{"compound": "tetragonal (P42/nmc) Hf0.5Zr0.5O2 with Sc on 6.25% of the cation sites, compensating vacancies on 1.56% of the O sites and uncompensated vacancies on 1.56% of the O sites", "system": "stress-free, one quasi-random Hf15Zr15Sc2O62 cell", "method": "r²SCAN+rVV10", "average Z*_Born(Sc) [e]": 3.93, "average Z*_Born(Hf) [e]": 5.30, "average Z*_Born(Zr) [e]": 5.22, "average Z*_Born(O) [e]": -2.67}
{"compound": "the reaction CHCHCHCHCH* → CHCHCCHCH* + H* on Si-terminated PtSi(011) (axes b < a < c)", "method": "optB88-vdW//rev-vdW-DF2", "remark": "the same calculation in rev-vdW-DF2 missed its lab check", "intrinsic activation energy of the surface step, from the adsorbed reactant [eV]": 0.93}
{"compound": "non-crystalline Al2O3 with 7.2 surface OH groups per square nanometer", "system": "Mo(CO)6 adsorbed on a full inhibitor layer of hexanethiol (bound by HexSH + OH* → C6H13S* + H2O; 4.5 per nm²), 1.11 nm² supercell, gas pressure 10 Pa", "method": "transition-state theory on r²SCAN+rVV10", "remark": "not checked against measurements; one patch of a glass that a learned potential made; the slab has a lower form; with estimated vibrations", "log10(θ) at adsorption-desorption equilibrium for the intact molecule, 250 °C, reactions ignored": -9.0}
{"compound": "interstitial O in amorphous InGaZnO4 of low density (5.24 g/cm³)", "system": "at a site where it rests at charge 0 as a peroxide ion, with O bonded to Ga at 1.93 Å, Zn at 2.25 Å, In at 2.48 Å, and O bonded to Zn at 2.11 Å, In at 2.15 Å, Zn at 2.38 Å", "method": "r2SCAN", "remark": "a learned potential made the glass; not checked against measurements, and a related check on crystals missed; a single hole may be bound too weakly; one site in one model; a lower form of another sort isn't counted", "acceptor level (0/1-) below Ec [eV]": 0.89, "double acceptor level (1-/2-) below Ec [eV]": 1.00, "acceptor level (0/1-) above Ev [eV]": 0.61, "double acceptor level (1-/2-) above Ev [eV]": 0.50}
{"compound": "clean Cu(111) surface", "system": "surface Cu atom (bonded to H and 9 Cu; level with the adsorbate-free surface's top heavy atom; one of 4 alike) beside the adsorbed product of the step H2 → H* + H* (H2 dissociates at a bond to H), coverage 1.14 × 10¹⁴ cm⁻²", "method": "PBEsol ΔSCF on r²SCAN+rVV10 geometries", "remark": "the product may have lower forms", "binding energy of the Cu 2p3/2 photoemission line (zero at the Fermi level, calibrated using one measured line) [eV]": 932.72, "EB(Cu 2p3/2) − EB(substrate Cu 2p3/2) [eV]": -0.09}
{"compound": "HfO2/SiO2 on a (110)-oriented silicon substrate", "system": "Si atom (bonded to 4 O at 1.60 to 1.64 Å; 2.4 Å into the amorphous SiO2 from the Si/SiO2 interface at the channel's lower face) in a stack", "method": "HSE06", "remark": "one small model of the interface", "Si IAO charge (ground state) [e]": 1.83}
{"compound": "bare Co(0001)", "system": "ordered monolayer of the thiol C12H23F3S (R-SH → RS* + ½ H2, R = 12,12,12-trifluorododecyl), 3.81 molecules per nm², 1 per cell", "method": "r²SCAN+rVV10 on rev-vdW-DF2 geometries", "remark": "not checked against measurements", "energy of reaction per attached molecule starting from the unfunctionalised substrate and the gas (negative if downhill) [eV]": -2.64, "work function of the surface without the monolayer [eV]": 5.12}
{"compound": "non-crystalline In–Ga–Zn oxide with [In]:[Ga]:[Zn] = 2:2:1", "system": "O atom (bonded to 2 In and 1 Ga at 1.85 to 2.24 Å), no defects, quench #1", "method": "HSE06 on r²SCAN geometries", "remark": "such values missed their lab check; a learned potential made the glass", "NQCC C_Q for ¹⁷O [MHz]": 5.10}
{"compound": "gas-phase reaction Al(C2H5)3 → Al(C2H5)2(CH2) + CH3", "method": "PBE0-D3(BJ)", "remark": "not checked against measurements", "ΔrH(298 K) [kJ/mol]": 336.5, "ΔS_reaction (T = 298 K, P = 1 bar) [J/(mol K)]": 167}
{"compound": "Ge(100)-(2×1), with one OH and one H on each dimer, and every OH on the same side of the row", "system": "reaction O-H* + Hf(NMe2)4 → O-Hf(NMe2)3* + HNMe2 (first ligand exchange), 1.28 nm² cell", "method": "RPBE//r²SCAN+rVV10", "remark": "r2SCAN+rVV10 missed its lab check on barriers; no saddle was found; the barrier from the intact adsorbed state is unknown", "ΔE‡_overall, largest rise from any state to a subsequent one, desorption step included [eV]": 0.08}
{"compound": "peroxo species hosting self-trapped holes (charge state +2) in amorphous In-Ga-Zn-O (cation composition 2:3:1)", "method": "DD-PBE0", "remark": "a learned potential made the glass; not checked against measurements, and a related check on crystals missed", "inter-site SD of the +2/0 charge transition level (CTL) for sites at the top of the VB [eV]": 0.21, "standard deviation of the (+2/0) charge transition level above the VBM, across sites at the top of the valence band [eV]": 0.23}
{"compound": "Si44N62H26 supercell representing amorphous SiN:H with 20 at% H", "system": "reaction Si-N + H2S → Si-SH + H-N of one molecule with one Si-N bond, at one 1.79 Å bond picked for a low transition state, with the attacked Si bonded to 1 H and 3 N, and the leaving N to 1 H and 2 Si at angles of 119° and 126° to the bond", "method": "rev-vdW-DF2 on r²SCAN+rVV10 geometries", "remark": "the same calculation in r2SCAN+rVV10 missed its lab check on reaction energies; the glass is a bond-switching model; includes a lasting rearrangement of the glass", "reaction energy relative to the gas-phase molecule and the pristine glass (negative = exothermic) [eV]": -0.20}
{"compound": "amorphous SiO2 with 4.1 OH per nm²", "system": "reaction O-H* + Hf(OtBu)4 → O-Hf(OtBu)3* + tBuOH (Hf(OtBu)4 = tetrakis(tert-butoxo)hafnium) at a full inhibitor layer of acetic acid (bound by AcOH + OH* → C2H3O2* + H2O; 3.4 per nm²), 1.45 nm² cell", "method": "optB88-vdW//r²SCAN+rVV10", "remark": "not checked against measurements; an unconfirmed saddle; one patch of a glass that a learned potential made; the slab has a lower form", "transition-state energy relative to the separated reactants [eV]": -0.86, "surface reaction barrier starting from the adsorbed state [eV]": 0.72}
{"compound": "isolated neutral Br–Ta diatomic system", "system": "lowest state found, referenced to the free atoms", "method": "scalar-relativistic ωB97M-V", "remark": "not checked against measurements", "pair potential V(r) at r = 0.8 Å [eV]": 521.3, "pair potential V(r) at r = 0.9 Å [eV]": 322.7, "pair potential V(r) at r = 1 Å [eV]": 204.3}
{"compound": "tBuNH2 adsorbed on Ir(111), with a quarter layer of O in fcc hollows (2×2)", "system": "0.98 intact molecules per nm²", "method": "rev-vdW-DF2", "remark": "not checked against measurements", "adsorption energy E_ads (negative = exothermic) [eV]": -1.66}
{"compound": "isomerization of cyclic C5* to CCCCC* over Mo(110)", "system": "ring-C5: a ring of bare carbon atoms", "method": "harmonic transition-state theory on RPBE//rev-vdW-DF2", "log₁₀ of the forward rate constant kf (s⁻¹) at 200 °C": 9.4, "log₁₀ of the forward rate constant kf (s⁻¹) at 300 °C": 10.1, "log₁₀ of the forward rate constant kf (s⁻¹) at 400 °C": 10.6, "log10(k_rev/s⁻¹) at 300 °C": -1.5}